When monoclinic Zn₉Au₄V [C2/m] is calculated with DFT-PBE, the calculated Eg sampled on the k-grid (possibly larger than the full-zone gap, set to 0 when less than 0.1 eV) is 0.00 eV.